We ran DFT (PBEsol) on LaTaN2O in Ima2 and found that its lowest optical phonon at the zone centre (negative if imaginary) is 27.22 cm⁻¹, its mean electronic relative permittivity is 10.32 and its long-wavelength refractive index (mean over directions) is 3.213. When Ag2CoSnS4 in I-42m (+1.6% biaxial strain in the (100) plane) is calculated with HSE06 hybrid DFT, the lattice constant c is 12.35 Å, the density is 4.665 g/cm³, the mean distance to the nearest neighbour is 2.416 Å, the shortest distance from S to its first shell of neighbours is 2.352 Å, the longest distance from S to its first shell of neighbours is 2.579 Å and the strain normal to the (100) plane is -2.339 %. We ran rev-vdW-DF2 on Ru₂GaP in P4/mmm, No. 123 (fixed Ru₂AlP cell) and found that its density of states within about 0.2 eV of the Fermi level is 0.205 states/eV per atom and its mean Fermi velocity is 7.751 10⁵ m/s. We ran r2SCAN meta-GGA on InBN₂ in P4̄m2, No. 115 ((110) biaxial strain, ε = -0.75%) and found that its lowest optical phonon at the zone centre (negative if imaginary) is 249.6 cm⁻¹, its mean lattice thermal conductivity at 300 K is 28.83 W/(m K), its lattice thermal conductivity across the c axis at 300 K is 30.76 W/(m K), its lattice thermal conductivity along the c axis at 300 K is 24.99 W/(m K) and its mean lattice thermal conductivity at 300 K with a single isotope of each element is 29.01 W/(m K). When TiAgSn in F4̄3m, No. 216 is calculated with OFR2 (remark: not the ground state), the volume is 20.8 Å³ per atom. When gamma′-TiCo₃ is calculated with SOGGA, the density of states within about 0.2 eV of the Fermi level is 1.324 states/eV per atom, the mean Fermi velocity is 2.306 10⁵ m/s, the spin polarisation near the Fermi level is -42.54 % and the largest spin moment on one atom is 0.932 μB. We ran HISS on NbSn in P2₁3, No. 198 and found that its volume is 19.7 Å³ per atom. We ran r2SCAN meta-GGA on CaGeCl₄ in C2/m, No. 12 and found that its mean electron mass is 0.68 electron masses. When cobalt digermanide in Cmce, No. 64 (strained +1.8% in shear between [001] and [100]) is calculated with r2SCAN meta-GGA, the lowest optical phonon at the zone centre (negative if imaginary) is 116.5 cm⁻¹. We ran HSE12s on LiBa2CuP2 in P-6m2 and found that its calculated smallest direct gap is 1.141 eV. When Cd2ZnSeTe2 in I-4m2 (+2.4% shear strain between [001] and [100]) is calculated with DFT (PBEsol), the lowest optical phonon at the zone centre (negative if imaginary) is 37.54 cm⁻¹. When ZrTiAs in I4/mmm, No. 139 (external pressure of 10 GPa) is calculated with DFT-LDA, the density of states within about 0.2 eV of the Fermi level is 0.525 states/eV per atom. When Sc₄PAsBi₂ in P2/m, No. 10 (strained +5.4% in shear between [010] and [001]) is calculated with DFT (PBEsol), the lowest optical phonon at the zone centre (negative if imaginary) is 63.50 cm⁻¹. We ran rSCAN on ZrPtPdMg in F4̄3m, No. 216 and found that its density of states within about 0.2 eV of the Fermi level is 0.585 states/eV per atom and its mean Fermi velocity is 5.802 10⁵ m/s. When MnCu₂Ga in P4/mmm, No. 123 is calculated with HSE06 hybrid DFT (remark: not the ground state; doubtful: it relaxed to a cell whose proportions differ from the given one's by over 8%), the volume is 13.9 Å³ per atom. When Ca₂NI in P6₃/mmc, No. 194 (external pressure of 1 GPa) is calculated with HSE06 hybrid DFT, the calculated band gap is 3.41 eV.